DFT results

AgCuP₆Si₄ (space group No. 8) was studied in r²SCAN, where its average distance from Cu to its 4 nearest neighbors equals 2.288 Å and its average distance from Ag to its 4 nearest neighbors equals 2.437 Å.

Within r²SCAN, monoclinic Cu₂GeS₃ is found to have an average distance from Cu to its 4 nearest neighbors of 2.286 Å.